Calculated properties

monoclinic Pt3FeV2 in P2/c, no. 13; r²SCAN; net magnetization: 0.0 μB/atom
TaCo3B2 in R-3m; GGA-PBE; E_form: -0.5 eV atom⁻¹
Mn7O6Br2 in P-4m2; HSE; bandgap calculated with the HSE06 hybrid functional: 1.63 eV
orthorhombic NbTlS3 in Cmc21, no. 36; r²SCAN; net magnetization: 0.0 μB/atom
monoclinic UMnCd2O6 in C2/c, no. 15; PBEsol, on the structure from r2SCAN+U, of the electrons alone; refractive index calculated with the PBEsol functional: 2.515; PBEsol birefringence: 0.154
triclinic FeTlSbBr6 in P-1, no. 2; r2SCAN+rVV10; calculated E_gap: 0.7 eV
tetragonal SnSrP in P4/nmm, no. 129; r²SCAN; cell volume per atom: 29 Å^3/atom
cubic ZrSrNaSbO6 in F-43m, no. 216; r²SCAN; net magnetization: 0.0 μB/atom
Zr3O4Te2 in P4/nmm; r2SCAN+rVV10; E_form: -2.9 eV atom⁻¹
UAlSi in P6/mmm; PET-OMat, harmonic, on a structure that the potential relaxed and DFT didn't; wavenumber of the lowest-lying q = 0 optical phonon computed with an ML potential (negative for an unstable mode): 101 1/cm; highest Γ-point phonon frequency without LO-TO splitting (machine-learning potential): 456 1/cm; minimum phonon frequency over cell-doubling q-points with a machine-learned interatomic potential (negative values denote imaginary frequencies): 43 1/cm; imaginary soft-mode frequency from an ML potential (most negative value, 0 if none): 0 1/cm; phonon ω_max (MLIP): 469 1/cm; mean phonon frequency ⟨ω⟩ (MLIP): 206 1/cm
orthorhombic BeLiKO2 in Pbcm, no. 57; r2SCAN+rVV10; volumetric mass density: 2.22 g/cc; cohesive energy (E_coh): 4.61 eV atom⁻¹
monoclinic FeMnBaKS4 in C2, no. 5; r²SCAN; E_form: -1.4 eV atom⁻¹
orthorhombic Li3RbBr4 in Pmn21, no. 31; r²SCAN; cell volume per atom: 30 Å^3/atom
LaB2N3 in I-42d; a learned potential, on a structure that the potential relaxed and DFT didn't; mean atomic volume of the structure optimised with a machine-learned potential and not with DFT: 11.25 Å^3/atom; MLFF formation energy E_form of the MLFF-optimised structure without DFT re-optimisation: -1.201 eV atom⁻¹; energy relative to competing phases from a machine-learning potential, on a geometry optimized with the potential but not with DFT: 234 meV atom⁻¹
hexagonal CoRb3O3I in P63/m, no. 176; r2SCAN+U+rVV10 (remark: the magnetic order is undecided); net magnetization: 0.1 μB/atom
rhombohedral Th2SrRaO6 in R3, no. 146; r²SCAN; cell volume per atom: 18 Å^3/atom